According to DFT-r2SCAN, the BeB<sub>12</sub>C<sub>2</sub>(0001) surface (space group R-3m) (top layer 3 B, then C) has a tensile surface stress τ averaged over in-plane directions of 2.6 N/m.
According to r2SCAN+U, the monoclinic WCoSr<sub>2</sub>O<sub>6</sub>(001) surface (top layer half a layer of Sr, then O) has an unoccupied surface-state depth (E<sub>c</sub> − E<sub>ss</sub>) of 0.15 eV and a tensile surface stress τ averaged over in-plane directions of 1.2 N/m.
At the DFT-r2SCAN level, the (010) surface of Mg3ZnO4 (space group Pmmm) (ending in Mg2O2 over MgZnO2, from the bulk band edges) shows an ionization energy of 4.8 eV.
According to r2SCAN+rVV10 with HSE06 band edges, Al incorporated on the Ge sublattice (Al<sub>Ge</sub>) in K<sub>2</sub>GeSe<sub>3</sub> (space group P-1) (remark: further charges may be stable) has an emission bandwidth at 300 K for electron capture by a center of charge 0 of 0.45 eV.
At the r2SCAN with HSE06 band edges level, Zr on Y's site in SrY2S4 (space group Pnma) (site 4c at 0.08 0.25 0.9) (remark: further charges may be stable) shows a zero-phonon line energy E<sub>ZPL</sub> for capture of a hole by the defect with charge 0 of 2.26 eV, a lattice relaxation energy for hole capture by the 0 charge state of 0.41 eV, a mean energy of the phonons coupled to hole capture by a centre of charge 0 of 35 meV, a lower-bound estimate of the Huang–Rhys parameter S for hole trapping in charge state 0 of 11.7, a classical barrier ΔE<sub>b</sub> for non-radiative hole capture in the 0 charge state of 2.09 eV and a vertical emission energy for radiative hole capture by the 0 state of 1.85 eV.
According to DFT-HSE06, a Se vacancy defect (Vac<sub>Se</sub>) in ordered MoSe<sub>1.5</sub>S<sub>0.5</sub> (space group P3m1) (1a position with (x, y, z) = (0, 0, 0.62)) (remark: further charges may be stable) has a (-/0) thermodynamic transition level above the valence band edge of 1.06 eV and a (-/0) thermodynamic transition level below the conduction band edge of 0.15 eV.
At the r2SCAN+rVV10 level, the (11-20) surface of wurtzite CuI (space group P63mc) (ending in CuI over CuI) shows a surface formation energy of 0.3 J/m2.
According to r2SCAN+U, a substitutionally disordered alloy of Ni<sub>0.5</sub>Mg<sub>0.5</sub>WO<sub>4</sub> (space group P2/c) has an enthalpy of mixing of 0.6 meV atom⁻¹, an Ω (regular solution model) of 0.015 eV per shared site, a net spin moment m<sub>s</sub> of 0.00 μB per atom, a mass density of 7.40 g cm⁻³ and a relative excess volume V^E/V<sub>Vegard</sub> of 0.0 %.